DFT results

According to PBEsol ΔSCF on r2SCAN+rVV10 geometries, a surface Zr atom (bonded to 6 O, and to Cl of the adsorbate; 1.6 Å below the adsorbate-free surface's top heavy atom; one of 2 alike) beside reacted Si(nPr)Cl3 (split into C3H7Cl2Si (on O and Zr) and Cl (on Zr)) on ZrO2(-111) (monoclinic, hydroxylated, bridging OH at 4.5 nm⁻²) (coverage 0.75 per nm²) (remark: its lab check passed, but had no case like this; other products may be lower; less sure for a transition metal in a compound) has a Zr 3d5/2 chemical shift referenced to the substrate's own Zr 3d5/2 line of 0.09 eV.

According to optB88-vdW on rev-vdW-DF2 geometries, an ordered monolayer of the carboxylic acid C12H24O2 (R-COOH → RCOO* + ½ H2, R = undecyl) on clean Ru(0001) (3.97 molecules per nm², 1 per cell) (remark: not checked against measurements) has a SAM formation energy per molecule vs the unfunctionalized surface and gas-phase precursor (negative if exothermic) of -2.58 eV.

According to r2SCAN+rVV10, Co3 cluster adsorbed on clean RuO2(110) (lowest form found, unreacted with the surface) (remark: this method missed its lab check; rests on an intact structure that is metastable against reacting with the surface; the slab's magnetism may be an artefact) has a −E_form per atom of the adsorbed cluster, relative to isolated adatoms (positive = stable) of 0.27 eV, an energy to remove one atom from the cluster as an isolated adatom of 0.60 eV and an energy released per atom on forming the adsorbed cluster from free gas-phase atoms (positive if exothermic) of 3.93 eV.

According to ωB97X-D3(BJ), gaseous AgMe⁺ (doublet, cation of: methylsilver) has a zero-point energy of 0.906 eV, a smallest harmonic wavenumber of 271 cm⁻¹ and a harmonic wavenumber of the highest-frequency mode of 3249 cm⁻¹.